DFT results

* reduced-density amorphous InGaZnO4 (ρ = 4.75 g cm⁻³), In atom (bonded to 5 O; to 4 O without the defect; 3.82 Å from the defect) at interstitial H (charge -1; as H on metal; nearest metals Ga at 1.6 Å, Ga at 2.0 Å, Ga at 2.8 Å, Zn at 3.3 Å and In at 3.4 Å): r²SCAN (remark: not checked against measurements; a learned potential made the glass; usually not the lowest form at this charge; without the cell's charged background, about 0.2 eV higher per unit of positive charge; with the core hole its sign may differ) In 1s BE shift (initial state only) vs. mean In BE of the defect-free film 0.12 eV, initial-state In 1s core-level binding energy shift relative to the same atom in the defect-free structure -0.23 eV